{"compound": "Al₄Mn₃PdY₂", "space_group": "P4̄m2", "method": "PET-OMat-S (machine-learned potential)", "remark": "doubtful: it relaxed to a cell whose proportions differ from the given one's by over 8%", "modulus of rigidity (Hill average) [GPa]": 29.05, "polycrystalline Young's modulus (Hill) [GPa]": 75.68, "stiffness matrix element C11 [GPa]": 77.84, "stiffness matrix element C12 [GPa]": 52.37, "stiffness matrix element C13 [GPa]": 54.74, "stiffness matrix element C33 [GPa]": 101.9}
{"compound": "Ge₉Si", "space_group": "I4̄", "method": "GGA-PBEsol", "remark": "doubtful: the gap is so narrow that the bands may be inverted", "direction-averaged hole mass m_h (harmonic mean) [m₀]": 0.038}
{"compound": "PdHf₃O", "space_group": "Cmcm", "method": "PBEsol+DMFT", "maximum PM-phase persistent d-shell moment [μ_B]": 0.024, "largest instantaneous d-shell magnetic moment [μ_B]": 0.858, "mass enhancement factor": 1.004}
{"compound": "TmMg3", "space_group": "Pm-3m", "method": "rMS-RPBEl", "remark": "doubtful: the run may have ended in a false, metastable or unconverged electronic or spin state", "DOS within ~0.2 eV of E_F [states/eV per atom]": 4.979, "Fermi-surface average of v_F [10⁵ m/s]": 0.904, "spin polarisation in the vicinity of the Fermi level [%]": -85.73, "maximum spin magnetic moment on a single atom [μ_B]": 1.253}
{"compound": "TaTi₃C₂Al₂", "space_group": "Pmm2", "method": "r²SCAN", "E_f [eV per atom]": -0.22}
{"compound": "AlFeSrSe₄", "space_group": "P4/nbm", "method": "M06-SX", "maximum spin magnetic moment on a single atom [μ_B]": 3.942}
{"compound": "Sr2Mg2SiGe", "space_group": "Pmc21", "method": "MACE-MPA-0 (machine-learned potential)", "remark": "without LO-TO splitting", "top zone-centre optical mode [1/cm]": 247}
{"compound": "CO₂", "space_group": "C2/c", "system": "at 1.5 GPa", "method": "EV93", "direction-averaged hole mass m_h (harmonic mean) [m₀]": 3.127}